crystal  symmetry  functional  result
Tl(BF4)F  P-1  DFT-r2SCAN  zz component of the B electric-field-gradient tensor in its principal axis system -0.73 ×10²¹ V/m²; EFG asymmetry (B) 0.86; magnitude of C$_Q$(B) 0.716 MHz; maximum boron nuclear quadrupole resonance (NQR) frequency 0.400 MHz
NiPdZnGa  P4mm  DFT-r2SCAN  zz component of the Ni electric-field-gradient tensor in its principal axis system -0.44 ×10²¹ V/m²; EFG asymmetry (Ni) 0.00; magnitude of C$_Q$(Ni) 1.71 MHz; maximum nickel nuclear quadrupole resonance (NQR) frequency 0.856 MHz; zz component of the Pd electric-field-gradient tensor in its principal axis system 0.93 ×10²¹ V/m²; EFG asymmetry (Pd) 0.00
MgPd$_2$In$_2$  P4/mbm  DFT-r2SCAN  zz component of the Mg electric-field-gradient tensor in its principal axis system 2.38 ×10²¹ V/m²; EFG asymmetry (Mg) 0.00; magnitude of C$_Q$(Mg) 11.4 MHz; maximum magnesium nuclear quadrupole resonance (NQR) frequency 3.43 MHz; zz component of the Pd electric-field-gradient tensor in its principal axis system -3.36 ×10²¹ V/m²; EFG asymmetry (Pd) 0.78
Li$_3$Au$_4$Al  I4/mmm  DFT-r2SCAN  zz component of the Al electric-field-gradient tensor in its principal axis system -0.09 ×10²¹ V/m²; EFG asymmetry (Al) 0.00; magnitude of C$_Q$(Al) 0.334 MHz; maximum aluminum nuclear quadrupole resonance (NQR) frequency 0.100 MHz